formula, space group, case, functional, result
BaPbTi2O6, Amm2, "+1.6% uniaxial strain along [001], other dimensions held", GGA-PBEsol, conduction-band effective mass 0.80 mₑ
BaZrIn6, P4/mmm, -, PET-OMat-S (machine-learned potential), formation energy -0.24 eV atom⁻¹